Calculated properties

Task: estimate the HSE06 on r²SCAN geometries result for an In atom (with a share of the trapped electrons; neighbours O at 2.16, 2.21, 2.29 and 2.62 Å; nearest metal Zn at 3.09 Å; 3.19 Å from the defect) at an O vacancy holding one H (charge -1; as H on metal; the missing O was bonded to 1 In, 1 Ga and 1 Zn; nearest metals Ga at 1.7 Å, Zn at 1.9 Å, Zn at 2.9 Å, In at 3.2 Å and In at 3.6 Å) in amorphous InGaZnO4 of low density (5.24 g/cm³) (remark: such values missed their lab check, which had only other elements; a learned potential made the glass; it may ionize in a larger cell; metals trap two of the electrons, and in HSE06 such forms are almost never as stable as charge +1).
Answer: ¹¹⁵In quadrupolar coupling constant C_Q -150 MHz and electric-field-gradient (EFG) asymmetry η 0.53